BBr2 on the (321) surface of molybdenum was studied in rev-vdW-DF2 (remark: this method missed its lab check; some starts fell apart, so it may be short-lived), where its formation energy (gas-phase references: HBr, BH3, H2) equals -3.53 eV.

An N atom (in C12H30HfN3; bonded to 2 C and Hf; one of 3 alike) of the adsorbed product of the step Si-H* + Hf(NEt2)4 → Si-Hf(NEt2)3* + HNEt2 on hydrogen-passivated Si(100)-2×1 surface with a single H on every dimer atom (coverage 0.85 × 10¹⁴ cm⁻²) was studied in r2SCAN ΔSCF on r2SCAN+rVV10 geometries (remark: not checked against measurements; the product may have lower forms), where its core-level N 1s binding-energy shift (relative to N bonded to 2 C and Hf in gaseous Hf(NEt2)4) equals 0.16 eV, its initial-state part of the N 1s shift (relative to N bonded to 2 C and Hf in gaseous Hf(NEt2)4) equals 1.27 eV and its final-state (screening) part of the N 1s shift (relative to N bonded to 2 C and Hf in gaseous Hf(NEt2)4) equals -1.11 eV.

Interstitial Os in Os2Al3 (I4/mmm) was studied in r2SCAN (remark: this method missed its lab check on diffusion in compounds; its lowest form is Os on Al's site plus Al interstitial; a lower path may exist; uses lower magnetic states in which it wasn't relaxed), where its E_m in the basal plane equals 0.67 eV, its basal-plane diffusion activation energy Q, E_f + E_m, stoichiometric composition at 300 °C equals 7.37 eV, its E_m (⊥ c) from the lowest metastable minimum on the path equals 0.25 eV, its E_TS for migration within the ab plane, with the unreconstructed defect as the energy zero equals 0.30 eV, its migration barrier along c equals 0.99 eV and its c-axis diffusion activation energy Q, E_f + E_m, stoichiometric composition at 300 °C equals 7.69 eV.

Within optB88-vdW//r2SCAN+rVV10, the reaction MoO2Cl2 → MoO2Cl* + Cl* at a full inhibitor layer of trimethoxy(propyl)silane (bound by Si(nPr)(OMe)3 → SiC6H15O3* + ½ H2; 1.9 per nm²), less one molecule per cell, on pristine Ru(0001) (1.57 nm² supercell) (remark: not checked against measurements) is found to have an E(adsorbed products) − E(separated reactants) of -3.56 eV.

the appearance of H⁺ from gaseous InHBr under electron impact (co-products: InBr + 2 e⁻) was studied in B2GP-PLYP-D3(BJ)//ωB97X-D3(BJ) (remark: not checked against measurements), where its thermochemical threshold E_th(0 K) equals 14.23 eV.

the gas-phase reaction Si(CH3)3(OCH3) + SiH(NH2)3 → SiH(CH3)3 + Si(NH2)3(OCH3) (second reactant: a molecular model of a hydride on nitride; surface modeled: silicon nitride) was studied in ωB97M-V//ωB97X-D3(BJ), where its transmission coefficient κ (Eckart tunneling, highest TS, 100 °C) equals 1, its transmission coefficient κ (Eckart tunneling, highest TS, 200 °C) equals 1, its transmission coefficient κ (Eckart tunneling, highest TS, 300 °C) equals 1 and its transmission coefficient κ (Eckart tunneling, highest TS, 400 °C) equals 1.

Within HSE06, near-interface oxygen vacancy in a-Al2O3/a-SiO2 (layer: amorphous Al2O3, distance from interface 2: 0.5 Å, bonded atoms: 3 Al) (remark: one site in one model) is found to have a M_tot (spin) for charge state 0 of 0.00 μ_B and a shortest Al–Al internuclear distance across the vacancy with defect charge q = 0 of 2.67 angstrom.

wurtzite GaN with substitutional Be (4.17% of cations) and substitutional O (4.17% of anions) (fully relaxed, single Ga46Be2N46O2 SQS, single domain) was studied in PBEsol (remark: not checked against measurements), where its e33 equals 0.79 C/m2, its e31 equals -0.31 C/m2, its e15 equals -0.19 C/m2 and its e31,f piezoelectric coefficient of a substrate-clamped film equals -0.49 C/m2.